Ba3MnGe2O8 [P-3m1] / SCAN0 / calculated largest eigenvalue gap in the neighborhood of the Fermi level: 5.334 eV / calculated E_LUMO − E_HOMO: 5.334 eV / maximum local spin moment: 4.607 μ_B